Computed values

ωB97M-V//PBE0-D3(BJ) predicts that the gas-phase reaction ZnCl(NEt2) → ZnHCl + EtN=CHMe (remark: not checked against measurements) has a ΔH‡ (298 K), one step of 176.6 kJ/mol, an activation Gibbs energy ΔG‡ at 298 K and 1 bar for a single step of 176 kJ/mol, an activation Gibbs energy ΔG‡ at 500 K and 1 bar for a single step of 175 kJ/mol and an activation Gibbs energy ΔG‡ at 700 K and 1 bar for a single step of 174 kJ/mol.
optB88-vdW//PBE0-D3(BJ) gives the gas-phase reaction CH3NHCH2CH2N(CH3)CH3 → CH3N(CH3)CHCH2 + CH3NH2 (remark: the same calculation in ωB97M-V missed its lab check on main-group barriers) an enthalpy of activation at 298 K for a single step of 243.9 kJ/mol.
PBE0-D3(BJ) predicts that the gas-phase reaction Y(NMe2)3 → YH(NMe2)2 + MeN=CH2 (remark: not checked against measurements; the saddle lies below the separated products) has a ΔH‡ (298 K), one step of 106.9 kJ/mol and a ΔS‡ (298 K, 1 bar), one step of 2 J/(mol K).
r2SCAN-D4//ωB97M-V gives the gas-phase reaction Rh(thd)(CO)2 + H2 → RhH(CO)2 + Hthd (thd: 2,2,6,6-tetramethyl-3,5-heptanedionato) (remark: not checked against measurements; the saddle lies below the separated products; oxidative addition wasn't searched) a single-step enthalpy of the transition state relative to separated reactants at 298 K of 117.3 kJ/mol.
PW6B95-D3(BJ)//ωB97X-D3(BJ) gives the gas-phase proton-transfer reaction SiCl4 + HN(CH3)2 → SiCl3N(CH3)2 + HCl (remark: the same calculation in ωB97M-V missed its lab check on activation energies) an activation enthalpy ΔH‡ at 298 K for the singlet pathway from isolated reactants of 36.2 kJ/mol.
r2SCAN-D4//ωB97X-D3(BJ) predicts that the gas-phase reaction HfCp2Cl2 + B(OH)(OSiH3)2 → Hf(OB(OSiH3)2)Cp2Cl + HCl (second reactant: a molecular model of boron's hydroxyl; surface modeled: silica) (remark: not checked against measurements; the saddle lies below the separated products) has an activation enthalpy ΔH‡ at 298 K for the singlet pathway from isolated reactants of 16.9 kJ/mol.
ωB97M(2)//PBE0-D3(BJ) gives the gas-phase reaction Al(CH3CH(CH3)O)I2 → Al(CH3)I2 + CH3CHO (remark: the same calculation in ωB97M-V missed its lab check on main-group barriers; the saddle lies below the separated products) an enthalpy of activation at 298 K for a single step of 153.6 kJ/mol.
PW6B95-D3(BJ)//ωB97X-D3(BJ) predicts that the gas-phase reaction Ru(tmm)(CO)2 + Si(NH2)(OSiH3)3 → RuH(NHSi(OSiH3)3)(tmm)(CO)2 (second reactant: a molecular model of an amino group on oxide; surface modeled: silicon oxynitride; tmm: trimethylenemethane) (remark: not checked against measurements) has an enthalpy of activation at 298 K (triplet pathway, from separated reactants) of 208.3 kJ/mol.
ωB97M-V//PBE0-D3(BJ) in PySCF gives the gas-phase reaction GeCl4 + NH3 → GeCl3(NH2) + HCl (remark: not checked against measurements; the barrier from the reactants' complex may be much higher) a single-step enthalpy of the transition state relative to separated reactants at 298 K of 66.4 kJ/mol.
rev-vdW-DF2//PBE0-D3(BJ) predicts that the gas-phase reaction Mo(CH2CHCH2)4 → Mo(CH2CHCH2)2 + CH2CHCH2CH2CHCH2 (remark: the same calculation in ωB97M-V missed its lab check on main-group barriers; the saddle lies below the separated products; the products need a change of spin) has an enthalpy of activation at 298 K for a single step of 121.0 kJ/mol.
ωB97M-V//ωB97X-D3(BJ) (ωB97X-V for some structures) gives the gas-phase addition reaction of MoOF4 with CH3OH giving Mo(CH3O)(OH)F4 (remark: not checked against measurements) an activation enthalpy ΔH‡ at 298 K for the singlet pathway from isolated reactants of 85.1 kJ/mol.
ωB97M(2)//PBE0-D3(BJ) predicts that the gas-phase reaction SiMe(OMe)3 + H2O → SiMe(OH)(OMe)2 + MeOH (remark: not checked against measurements; the barrier from the reactants' complex may be much higher) has a single-step enthalpy of the transition state relative to separated reactants at 298 K of 96.5 kJ/mol.